At the PET-MAD-S 1.6 (machine-learned potential) level, Pd3Zn2In (P4/mmm, tetragonal) shows a volume of 15.1 Å³ per atom.
According to DFT-PBEsol, Al5As4Sb (I-4) (+2.25% uniaxial strain along [001]) has a volume of 24.3 Å³ per atom.
According to PET-OMat-S (machine-learned potential), InGaAl2N3P (Cm, monoclinic) has a volume of 14.3 Å³ per atom.
According to DFT-r2SCAN, NbWMn2 (Pm-3m, cubic) has a density of states within about 0.4 eV of the Fermi level of 0.769 states/eV per atom and an energy relative to the Fm-3m order of 4.723 meV/atom.
According to DFT-PBEsol, In7N2PAs4 (Imm2) has a formation energy of -0.01 eV per atom.
At the DFT-PBEsol level, UAuP2 (I4/mmm, tetragonal) shows a density of 12.14 g/cm³, a mean distance to the nearest neighbour of 2.734 Å, a lattice constant a of 3.876 Å, a lattice constant c of 18.10 Å and a mean distance from the Au site to its 8 nearest neighbours of 2.759 Å.
According to DFT-HSE06, Ag5Al2 (I4/mmm, tetragonal) has a lowest optical phonon at the zone centre (negative if imaginary) of 61.28 cm⁻¹.
According to PBEsol+SOC, EuPd3B (Pm-3m, cubic) has a density of states within about 0.2 eV of the Fermi level of 1.848 states/eV per atom, a largest spin moment on one atom of 6.387 μB and a largest orbital moment on one atom, in size of 0.640 μB.
According to DFT-r2SCAN, Cd4PbTe5 (R-3m) (at 3 GPa) (remark: doubtful) has a density of states within about 0.2 eV of the Fermi level of 0.209 states/eV per atom.
At the DFT-r2SCAN level, Pd2Au3NiIn3 (P-62m, hexagonal) (under 5 GPa) shows a volume of 16.7 Å³ per atom.
According to PET-OMat-S (machine-learned potential), Zr2CoRuSi2 (C2/m) (remark: without LO-TO splitting) has a highest zone-center phonon frequency of 387 cm⁻¹.
According to r2SCAN-L, KRbLiHgF6 (P42/mmc, tetragonal) has a density of states within about 0.4 eV of the Fermi level of 0.457 states/eV per atom.
According to DFT-PBEsol, TiMoNiAl5 (Pmm2) has a volume of 14.5 Å³ per atom.
At the SevenNet-0 (machine-learned potential) level, Co8PtIr (P3m1, trigonal) shows a bulk modulus of 224 GPa.
According to GW (G₀W₀@r2SCAN), HfZrSi4C6 (Cm, monoclinic) (biaxially strained by +1% in the (001) plane) has a calculated smallest direct gap of 0.996 eV.
According to DFT-PBEsol, an atomically thin sheet of Bi2O2ClBr has a calculated band gap of 2.51 eV.
Experimentally, LaAlO3 (R-3c) has a formation enthalpy of -1801.6 kJ/mol (perovskite, 298 K). At the DFT-PBEsol level, rhombohedral perovskite LaAlO3 shows a formation energy of -3.45 eV per atom.
According to DFT-PBEsol, CdHfO3 (R3) (R3 order with 88% unlike pairs) has an energy relative to the R-3 order of 23.01 meV/atom.
At the DFT-PBEsol level, HfWSi2C4 (P3m1, trigonal) (ordering with P3m1 symmetry, 40% of pairs unlike) shows a density of states within about 0.4 eV of the Fermi level of 0.344 states/eV per atom and an energy relative to the P3m1 order with 20% unlike pairs of 83.90 meV/atom.
According to DFT (LDA), Fe4PtPd (F-43m, cubic) (ε_[001] = +1%, uniaxial) has a density of states within about 0.2 eV of the Fermi level of 0.795 states/eV per atom, a spin polarisation near the Fermi level of -4.43 %, a largest spin moment on one atom of 2.175 μB, an energy relative to the unstrained cell of 0.786 meV/atom and a uniaxial stress, positive in tension of 2.350 GPa.
At the DFT-HSE06 level, CaRuPtSi2 (I-4m2, tetragonal) shows a density of states within about 0.2 eV of the Fermi level of 0.227 states/eV per atom.
At the HSEsol level, V2PdLi (P4/mmm, tetragonal) shows a density of states within about 0.2 eV of the Fermi level of 0.572 states/eV per atom.
According to DFT-HSE06, tetragonal scheelite LuNbO4 (biaxially strained by +0.8% in the (001) plane) has a calculated band gap of 5.46 eV.
At the DFT-PBEsol level, MgHgZn2Te4 (Aem2) shows an energy relative to the I-42m order of -3.191 meV/atom and a hole mass (harmonic mean over directions) of 0.188 m_e.
At the DFT-r2SCAN level, filled β-cristobalite-type CsTaN2 (Fd-3m) shows a mean electron effective mass of 0.39 electron masses.
According to DFT-r2SCAN, Ru4NiGe5 (C2/m, monoclinic) has a lowest optical phonon at the zone centre (negative if imaginary) of 79.28 cm⁻¹.
According to DFT (LDA), Al2B2P3As (P3m1, trigonal) has a volume of 16.0 Å³ per atom.
According to DFT (LDA), MnAgTl2Te4 (I-42m, tetragonal) has a calculated band gap of 0.00 eV.
According to LAK, CdBi2O6 (P-31m, trigonal) has a formation energy of -1.04 eV per atom.
At the DFT-HSE06 level, Fe3PdNi12 (P4/mmm, tetragonal) shows a calculated band gap of 0.00 eV.
According to DFT-r2SCAN, EuPt (Cmcm, orthorhombic) has a mean Fermi velocity of 0.912 10⁵ m/s, a spin polarisation near the Fermi level of 92.14 % and a largest spin moment on one atom of 6.426 μB.
At the PET-MAD-S 1.6 (machine-learned potential) level, wurtzite MgSe (P63mc, hexagonal) (ε_[11-20] = -1.5%, uniaxial) shows a volume of 26.2 Å³ per atom.